- unsupported 4-cation-layer (001) slab cleaved from ferroelectric o-HfO₂ (Pca21), polar axis c, with 2 H2O taken up on each face per 26 Å² cell: r²SCAN on r²SCAN+rVV10 geometries (remark: not checked against measurements; it may have no barrier to the lower form; sensitive to the arrangement of H; only metastable) vacuum level at the polarization's positive face minus that at its negative face -0.72 eV